Simulation summary

r2SCAN-D4//ωB97X-D3(BJ) gives dissociative electron attachment to gas-phase SiHClI$_{2}$ yielding SiClI$_{2}$⁻ + H (remark: not checked against measurements) a thermodynamic threshold energy at 0 K of 0.46 eV.
ωB97M-V//ωB97X-D3(BJ) gives the gas-phase ion-pair formation e⁻ + Ru(CO)(CNMe) → Ru(CO)⁺ + CNMe⁻ (as loosely held pieces) + e⁻ (CNMe: methyl isocyanide) (remark: not checked against measurements; unsure, as CCSD(T) disagrees; a ground state's spin is unsure) a thermodynamic threshold energy at 0 K of 9.13 eV.
B2GP-PLYP-D3(BJ)//ωB97X-D3(BJ) predicts that H-atom loss on electron ionization of gaseous GaH(NH$_{2}$)$_{2}$ (products: Ga(NH$_{2}$)$_{2}$⁺ + H + 2 e⁻) (remark: not checked against measurements) has a thermodynamic threshold energy at 0 K of 10.08 eV.
CCSD(T)//ωB97X-D3(BJ) predicts that dissociative electron attachment to gas-phase NiI producing Ni⁻ and I (remark: not checked against measurements; includes a large, rough spin-orbit shift) has a thermodynamic threshold energy at 0 K of 1.70 eV.
r2SCAN-D4//ωB97X-D3(BJ) predicts that Cl⁻ production by DEA to gas-phase Al(SiCl$_{3}$)Cl$_{2}$ with Al(SiCl$_{3}$)Cl as the neutral fragment (remark: not checked against measurements) has a thermodynamic threshold energy at 0 K of 1.28 eV.
ωB97M-V//ωB97X-D3(BJ) gives the gas-phase dissociative electron attachment e⁻ + Mo(NtBu)2(OH)2 → Mo(NtBu)(OH)2 + NtBu⁻ (remark: not checked against measurements; far from the other functionals; a ground state's spin is unsure) a thermodynamic threshold energy at 0 K of 4.09 eV.
r2SCAN-D4//ωB97X-D3(BJ) gives the gas-phase dissociative ionization e⁻ + GeMe(OH) → Ge(OH) + CH3⁺ + 2 e⁻ (remark: not checked against measurements) a thermodynamic threshold energy at 0 K of 12.75 eV.
B2GP-PLYP-D3(BJ)//ωB97X-D3(BJ) gives the gas-phase dissociative electron attachment e⁻ + GaMe2(nPr) → GaMe(nPr)⁻ + CH3 (remark: not checked against measurements) a thermodynamic threshold energy at 0 K of 2.20 eV.
r2SCAN-D4//ωB97X-D3(BJ) gives the NH$_{2}$⁺ + GeH$_{3}$ + 2e⁻ fragmentation channel of gas-phase GeH$_{3}$(NH$_{2}$) under electron impact (remark: not checked against measurements) a thermodynamic threshold energy at 0 K of 14.39 eV.
PBE0-D3(BJ)//ωB97X-D3(BJ) gives the gas-phase dissociative ionization e⁻ + ScCl3(NCMe) → ScCl2(NCMe)⁺ + Cl + 2 e⁻ (NCMe: acetonitrile) (remark: not checked against measurements) a thermodynamic threshold energy at 0 K of 10.97 eV.
CCSD(T)//ωB97X-D3(BJ) predicts that dissociative electron attachment to gas-phase SiHF$_{2}$Br yielding SiHFBr⁻ + F (remark: not checked against measurements) has a thermodynamic threshold energy at 0 K of 4.60 eV.
PBE0-D3(BJ)//ωB97X-D3(BJ) predicts that F⁻ production by DEA to gas-phase MoOF with MoO as the neutral fragment (remark: not checked against measurements) has a thermodynamic threshold energy at 0 K of 2.63 eV.
r2SCAN-D4//ωB97X-D3(BJ) predicts that Cl⁻ production by DEA to gas-phase MoCl$_{2}$Br$_{3}$ with MoClBr$_{3}$ as the neutral fragment (remark: not checked against measurements) has a thermodynamic threshold energy at 0 K of -1.56 eV.
B2GP-PLYP-D3(BJ)//ωB97X-D3(BJ) gives the gas-phase dissociative electron attachment e⁻ + TiCl(OMe)3 → TiCl(OMe)2⁻ + OCH3 (remark: not checked against measurements; a ground state's spin is unsure) a thermodynamic threshold energy at 0 K of 3.70 eV.
PBE0-D3(BJ)//ωB97X-D3(BJ) predicts that the gas-phase ion-pair formation e⁻ + Mg(NH2)(OtBu) → Mg(OtBu)⁺ (rearranged) + NH2⁻ + e⁻ (remark: not checked against measurements) has a thermodynamic threshold energy at 0 K of 9.92 eV.
r2SCAN-D4//ωB97X-D3(BJ) gives the NH$_{2}$⁺ + ZrCl + 2e⁻ fragmentation channel of gas-phase ZrCl(NH$_{2}$) under electron impact (remark: not checked against measurements; a ground state's spin is unsure) a thermodynamic threshold energy at 0 K of 15.35 eV.
PBE0-D3(BJ)//ωB97X-D3(BJ) predicts that the gas-phase dissociative electron attachment e⁻ + SbOF3 → SbOF2 + F⁻ (remark: not checked against measurements) has a thermodynamic threshold energy at 0 K of 0.24 eV.
B2GP-PLYP-D3(BJ)//ωB97X-D3(BJ) predicts that the gas-phase dissociative electron attachment e⁻ + iPr-amd → CH3CNCH(CH3)2 + NiPr⁻ (parent molecule: the neutral radical of the N,N'-diisopropylacetamidinato ligand) (remark: not checked against measurements) has a thermodynamic threshold energy at 0 K of 3.07 eV.
r2SCAN-D4//ωB97X-D3(BJ) gives the gas-phase dissociative electron attachment e⁻ + GaCpMe → GaMe + Cp⁻ (remark: not checked against measurements) a thermodynamic threshold energy at 0 K of -0.33 eV.
B2GP-PLYP-D3(BJ)//ωB97X-D3(BJ) predicts that the gas-phase dissociative ionization e⁻ + SiMe2(OSiMe3) → SiMe(OSiMe3) + CH3⁺ + 2 e⁻ (remark: not checked against measurements) has a thermodynamic threshold energy at 0 K of 12.08 eV.
B2GP-PLYP-D3(BJ)//ωB97X-D3(BJ) gives the gas-phase dissociative ionization e⁻ + 1,2,4,5-C6H2F4 → C6H2F3 (SMILES Fc1[c]cc(F)c(F)c1) + F⁺ + 2 e⁻ (parent molecule: 1,2,4,5-tetrafluorobenzene) (remark: this method's mean absolute error is over its lab check's limit) a thermodynamic threshold energy at 0 K of 22.68 eV.
r2SCAN-D4//ωB97X-D3(BJ) predicts that the OH⁻ + Ca(OH) fragmentation channel in DEA to gaseous Ca(OH)$_{2}$ (remark: not checked against measurements) has a thermodynamic threshold energy at 0 K of 2.93 eV.
CCSD(T)//ωB97X-D3(BJ) gives the gas-phase dissociative ionization e⁻ + GeMe(OH)2 → GeMe(OH)⁺ + OH + 2 e⁻ (remark: not checked against measurements) a thermodynamic threshold energy at 0 K of 11.28 eV.
B2GP-PLYP-D3(BJ)//ωB97X-D3(BJ) gives the gas-phase ion-pair formation e⁻ + HNEtMe → NHEt⁺ (rearranged) + CH3⁻ + e⁻ (parent molecule: ethylmethylamine) (remark: not checked against measurements) a thermodynamic threshold energy at 0 K of 8.69 eV.
B2GP-PLYP-D3(BJ)//ωB97X-D3(BJ) predicts that the gas-phase dissociative electron attachment e⁻ + SnH2Me → SnHMe⁻ + H (remark: not checked against measurements) has a thermodynamic threshold energy at 0 K of 1.01 eV.
ωB97M-V//ωB97X-D3(BJ) gives the CO⁺ + FeI(CO)$_{2}$ + 2e⁻ fragmentation channel of gas-phase FeI(CO)$_{3}$ under electron impact (remark: not checked against measurements; a ground state's spin is unsure) a thermodynamic threshold energy at 0 K of 14.81 eV.
PBE0-D3(BJ)//ωB97X-D3(BJ) predicts that the NbF$_{5}$⁺ + CO + 2e⁻ channel in electron ionization of gas-phase NbF$_{5}$(CO) (remark: not checked against measurements) has a thermodynamic threshold energy at 0 K of 13.46 eV.
CCSD(T)//ωB97X-D3(BJ) gives the gas-phase dissociative electron attachment e⁻ + Te(OH)(OEt) → Te(OH) + OEt⁻ (remark: not checked against measurements) a thermodynamic threshold energy at 0 K of 0.80 eV.
B2GP-PLYP-D3(BJ)//ωB97X-D3(BJ) predicts that the gas-phase ion-pair formation e⁻ + GaMe2(NH2) → GaMe2⁺ + NH2⁻ + e⁻ (remark: not checked against measurements) has a thermodynamic threshold energy at 0 K of 9.21 eV.
CCSD(T)//ωB97X-D3(BJ) predicts that the gas-phase dissociative ionization e⁻ + MnBr(CO) → Mn(CO)⁺ + Br + 2 e⁻ (remark: not checked against measurements; spin-contaminated) has a thermodynamic threshold energy at 0 K of 10.18 eV.
ωB97M-V//ωB97X-D3(BJ) predicts that the electron-impact fragmentation of H$_{2}$CS gas into the cation CH$_{2}$⁺ and the atomic anion S⁻ (remark: not checked against measurements) has a thermodynamic threshold energy at 0 K of 13.81 eV.
B2GP-PLYP-D3(BJ)//ωB97X-D3(BJ) predicts that the gas-phase dissociative ionization e⁻ + AsMe2Ph → AsMePh + CH3⁺ + 2 e⁻ (remark: not checked against measurements) has a thermodynamic threshold energy at 0 K of 12.42 eV.